Q: What does vdW-DF2 give for the (10-10) surface plane of Ti6Pb2O [P-3m1] (20.6-Å-thick slab)?
A: The electronic density of states near the Fermi level (within about 0.2 eV) is 1.140 states/eV per atom.

Task: estimate the DFT-HSE06 result for RuB [P-6m2].
Answer: electronic density of states near the Fermi level (within about 0.2 eV) 0.207 states/eV per atom and average Fermi velocity 8.579 10⁵ m/s

Q: What does DFT-PBEsol give for the (11-20) surface plane of Hf4GaAsN2 [P-6m2] (4.9-Å-thick slab)?
A: The electronic density of states near the Fermi level (within about 0.2 eV) is 0.493 states/eV per atom.

Q: What does r²SCAN-L give for VCr2 [Cmcm]?
A: The electronic density of states near the Fermi level (within about 0.2 eV) is 0.547 states/eV per atom.